crystal & symmetry & functional & atomic volume [Å3/atom] \\
\hline
tetragonal Mg4Ir10CoNiB4 & P4/m & PET-OMat-S (machine-learned potential) & 12.9 \\
rhombohedral ZnGePAs & R3m & PET-OMat-S (machine-learned potential) & 22.3 \\
CoNi4Cu & Cm & MACE-MPA-0 (machine-learned potential) & 11.1 \\
HfMoN2 & P-6m2 & MACE-MPA-0 (machine-learned potential) & 12.4 \\